Within PET-OMat-S (machine-learned potential), a neutral Y-on-La antisite (site 1 of 2) in La2YLuO6 (R3) (30-atom cell, from the pure elements) is found to have a ΔE$_f$ of -0.27 eV. Within r2SCAN+D3(BJ), F$_{\mathrm{i}}^{×}$ in CsSc$_2$F$_7$ (No. 65) (30-site supercell, all Δμ = 0 relative to the elemental phases) (remark: doubtful: it includes the strain energy of another functional's geometry) is found to have a ΔE$_f$ of 0.23 eV. As$_{\mathrm{P}}^{×}$ (site 4 of 4) in Al$_2$PAs (No. 160) (48-site supercell, all Δμ = 0 relative to the elemental phases) was studied in SCAN+rVV10 (remark: doubtful: it includes the strain energy of another functional's geometry), where its ΔE$_f$ equals 0.29 eV. Cu$_{\mathrm{Zr}}^{×}$ in CaZrCu$_2$ (No. 123) (32-site supercell, all Δμ = 0 relative to the elemental phases) was studied in r2SCAN+SOC (remark: doubtful: it includes the strain energy of another functional's geometry), where its ΔE$_f$ equals 1.04 eV. Within DFT-PBEsol, a neutral Mg vacancy (next to 5 S and 1 Se) in Mg4Pb4S7Se (C2/m) (32-atom cell, from the pure elements) is found to have a ΔE$_f$ of 4.10 eV. Within AM05, In$_{\mathrm{La}}^{×}$ in La$_3$RhIn$_3$Si$_2$ (No. 157) (27-site supercell, all Δμ = 0 relative to the elemental phases) (remark: doubtful: it includes the strain energy of another functional's geometry) is found to have a ΔE$_f$ of 2.28 eV. N$_{\mathrm{i}}^{×}$ in TiNb$_3$C$_2$N$_2$ (No. 139) (32-site supercell, all Δμ = 0 relative to the elemental phases) was studied in rev-vdW-DF2 (remark: doubtful: it includes the strain energy of another functional's geometry), where its ΔE$_f$ equals 3.34 eV. V$_{\mathrm{Te}}^{×}$ in CdHg$_2$SeTe$_2$ (No. 119) (30-site supercell, all Δμ = 0 relative to the elemental phases) was studied in MACE-MPA-0 (machine-learned potential), where its ΔE$_f$ equals 1.72 eV. Within r2SCAN+SOC, N$_{\mathrm{i}}^{×}$ in Ti$_3$HfCN$_3$ (No. 221) (32-site supercell, all Δμ = 0 relative to the elemental phases) is found to have a ΔE$_f$ of 2.89 eV. A neutral Se vacancy (site 1 of 2) in Hg4SSe2Te (P1) (32-atom cell, from the pure elements) was studied in DFT-r2SCAN, where its ΔE$_f$ equals 1.24 eV. Mo$_{\mathrm{Te}}^{×}$ in W$_3$MoS$_6$Te$_2$ (No. 187) (36-site supercell, all Δμ = 0 relative to the elemental phases) was studied in rev-vdW-DF2, where its ΔE$_f$ equals 2.70 eV. V$_{\mathrm{La}}^{×}$ in LaBiO$_2$Te (No. 107) (25-site supercell, all Δμ = 0 relative to the elemental phases) was studied in DFT-PBEsol (remark: doubtful: the cell, or its vacuum, may be too small for this result), where its ΔE$_f$ equals 8.80 eV. Within DFT-PBEsol, a neutral Zr vacancy in Zr2V3W (R-3m) (24-atom cell, from the pure elements) is found to have a ΔE$_f$ of 4.96 eV. Within PET-OMat-S (machine-learned potential), He$_{\mathrm{i}}^{×}$ in Sr$_5$InGa$_5$ (No. 187) (33-site supercell, all Δμ = 0 relative to the elemental phases) is found to have a ΔE$_f$ of 0.46 eV. V$_{\mathrm{Zr}}^{×}$ in ZrTi$_2$N$_3$ (No. 164) (48-site supercell, all Δμ = 0 relative to the elemental phases) was studied in DFT-HSE06 (remark: doubtful: it includes the strain energy of another functional's geometry), where its ΔE$_f$ equals 2.68 eV. Within DFT-r2SCAN, v$_{\mathrm{Se}}^{×}$ (next to 3 Cr and 1 Ni) in InCr$_4$NiSe$_8$ (No. 216) (28-site supercell, all Δμ = 0 relative to the elemental phases) (remark: doubtful) is found to have a ΔE$_f$ of 2.91 eV. A neutral Ga-on-Mn antisite in Mg2MnGaN4 (Pmn21) (32-atom cell, from the pure elements) was studied in DFT-r2SCAN, where its ΔE$_f$ equals 1.38 eV. Within MS-B86bl, a neutral vanadium-on-Ta antisite defect in Ta$_2$VW$_3$ (No. 123) (24-site supercell, all Δμ = 0 relative to the elemental phases) (remark: doubtful: it includes the strain energy of another functional's geometry) is found to have a ΔE$_f$ of 0.20 eV. Within optPBE-vdW, v$_{\mathrm{Mg}}^{×}$ (12-fold site) in Mg$_3$Sc$_4$Cu (No. 123) (32-site supercell, all Δμ = 0 relative to the elemental phases) (remark: doubtful: it includes the strain energy of another functional's geometry) is found to have a ΔE$_f$ of 1.73 eV. F$_{\mathrm{i}}^{×}$ in In$_2$Ga$_2$N$_3$As (No. 8) (32-site supercell, all Δμ = 0 relative to the elemental phases) was studied in DFT-HSE06 (remark: doubtful: it includes the strain energy of another functional's geometry), where its ΔE$_f$ equals -3.11 eV. V$_{\mathrm{Mo}}^{×}$ in NaMo$_6$Se$_8$ (No. 148) (30-site supercell, all Δμ = 0 relative to the elemental phases) was studied in PET-OMAD-S (machine-learned potential), where its ΔE$_f$ equals 2.63 eV. Gd$_{\mathrm{i}}^{×}$ in Gd$_3$InO$_6$ (No. 36) (40-site supercell, all Δμ = 0 relative to the elemental phases) was studied in DFT-HSE06 (remark: doubtful: it includes the strain energy of another functional's geometry), where its ΔE$_f$ equals 3.62 eV. V$_{\mathrm{Ge}}^{×}$ in Sr$_2$ZnGeN (No. 2) (30-site supercell, all Δμ = 0 relative to the elemental phases) was studied in r2SCAN+SOC (remark: doubtful: it includes the strain energy of another functional's geometry), where its ΔE$_f$ equals 0.26 eV. Ge$_{\mathrm{Hf}}^{×}$ in Hf$_2$GeSb (No. 194) (32-site supercell, all Δμ = 0 relative to the elemental phases) was studied in DFT-HSE06 (remark: doubtful: it includes the strain energy of another functional's geometry), where its ΔE$_f$ equals 3.42 eV.